First-principles data

1. Mo2RuNiSi2 (No. 160): r2SCAN meta-GGA density of states within about 0.4 eV of the Fermi energy 0.614 states/eV per atom, DOS spin polarization near EF 42.81 %, max. atomic spin moment ms 1.028 Bohr magnetons
2. TaPtCu4 (No. 216), substitutional Ni on the Cu site, 25% Ni doping: r2SCAN+SOC (remark: doubtful: the average over energy may be far from the value at the Fermi level itself, and can even change the other way) density of states within about 0.4 eV of the Fermi energy 0.468 states/eV per atom
3. URuGa5 (No. 123), neutral Ru on the Ga site (11-fold site), 28-site supercell: GGA-PBEsol density of states within about 0.4 eV of the Fermi energy 0.916 states/eV per atom, net spin magnetisation per cell 0.002 Bohr magnetons, max. atomic spin moment ms 1.621 Bohr magnetons
4. ZrNi2Si2 (No. 139), substitutional Mn on the Ni site, substituted fraction x = 1/10: HSE06 hybrid DFT density of states within about 0.4 eV of the Fermi energy 0.366 states/eV per atom